Crystal & Symmetry & Functional & Result \\
\hline
KNb$_4$O$_5$F & P4/mmm & DFT (r2SCAN) & density 5.83 g/cm³; energy above competing phases -25 meV/atom; cohesive energy 6.33 eV/atom; states at Fermi level 0.18 per eV per atom \\
ZrTiF$_6$ & Fm-3m & DFT-PBE & largest atomic moment 1.14 μB; magnetisation 0.17 T; size of the spin polarisation at Fermi level 100 %; lead of parallel spins over the best other order 3 meV per magnetic atom \\